HSE06+D3 run on monoclinic FeNb2S6 (Cm, No. 8), ε_[010] = -1.6%, uniaxial finished: effective mass of electrons = 0.77 m_0
LDA run on orthorhombic C8O4S2 (Pca2_1, No. 29) finished: effective mass of electrons = 3.82 m_0
HSEsol+SOC run on Ba2Si3O8 (P21), -1.5% biaxial strain in the (001) plane finished: effective mass of electrons = 0.45 m_0
HSEsol run on Si2HCl5 (P21/c), at 1.5 GPa (remark: doubtful) finished: effective mass of electrons = 1.89 m_0
r²SCAN run on monoclinic SrPdP6 (C2/m, No. 12) (remark: doubtful: the gap is so narrow that the bands may be inverted) finished: effective mass of electrons = 0.20 m_0
GAM run on monoclinic C12H8O2S (C2/c, No. 15), 1.5 GPa finished: effective mass of electrons = 3.45 m_0
GGA-PBEsol run on LaAlSe3 (R-3c) finished: effective mass of electrons = 0.69 m_0
LDA run on Cd5S4Te (I-4) finished: effective mass of electrons = 0.10 m_0
r2SCAN+D4 run on triclinic C20H16Br2 (P-1, No. 2), 3 GPa finished: effective mass of electrons = 1.24 m_0
rVV10 run on triclinic C18H16N2O4 (P-1, No. 2), under biaxial strain of -3% in the (100) plane, other dimensions fixed (remark: doubtful) finished: effective mass of electrons = 2.91 m_0
vdW-DF-cx run on Tl4MnPbF12 (R-3m), at 6 GPa finished: effective mass of electrons = 3.26 m_0
GFN1-xTB (tight binding) run on orthorhombic Si2CN4 (Aea2, No. 41), ε_biax = -3% in the (010) plane finished: effective mass of electrons = 1.60 m_0
GGA-PBEsol run on rhombohedral Ba3Y4O9 (R3, No. 146), ε_biax = -2% in the (10-10) plane finished: effective mass of electrons = 0.55 m_0
GLLB-SC run on orthorhombic GaAlSe3 (Cmc2_1, No. 36), ε_[001] = +2%, uniaxial finished: effective mass of electrons = 0.20 m_0
TASK run on orthorhombic perovskite barium titanate finished: effective mass of electrons = 0.88 m_0; vs measured: BaTiO3 (P4mm): electron mass = 6.5 m_e
r²SCAN run on monoclinic ordered RbTe0.75Se0.25 (Pm, No. 6), ε_biax = -1.5% in the (001) plane finished: effective mass of electrons = 0.95 m_0